Within r2SCAN+rVV10, a single W atom adsorbed on monolayer MoTe2 (remark: the adatom is metastable, as it's lower once it enters or rearranges the surface) is found to have a d_min(adatom–Te) at the lowest-energy adsorption site of 2.70 angstrom, an elevation above the unadsorbed surface's outermost atom at the energetically lowest site of 1.67 angstrom, a Bader charge at the most stable site of 0.29 e and a magnitude of the Hirshfeld atomic spin population N↑ − N↓ of the adatom at the minimum-energy site of 4.08 μ_B.